First-principles data

Crystal; Space group; Method; Calculated energy band gap [eV]
monoclinic GeSc2Te4; C2/m; GW (G₀W₀@r2SCAN); 0.99
trigonal Cs3Nb2O8Pu; P-3m1; HSE06; 3.52
monoclinic ordered Na1.5Li0.5UTe3; C2/m; HSE06; 1.56
orthorhombic Cs2Rh3S4; Fmmm; HSE06; 1.27